Calculated properties

| compound | system | functional | remark | principal component of A(¹⁴N) with the smallest absolute value [MHz] | nitrogen-14 hyperfine interaction tensor eigenvalue with the middle absolute value [MHz] | ¹⁴N hyperfine A-tensor eigenvalue with the largest absolute value [MHz] | core-polarization contribution to the ¹⁴N isotropic hyperfine coupling constant [MHz] |
|---|---|---|---|---|---|---|---|
| h-boron nitride | B–N complex (B_N–N_B), at the measured lattice, charge -1, spin 1/2, about C1 symmetry, nucleus: N with 3 B at 1.43 to 1.47 Å, 2.6 Å from the atom with the most spin | HSE06 hybrid DFT | this charge is never the stable one | -3.11 | -3.62 | -4.76 | 0.90 |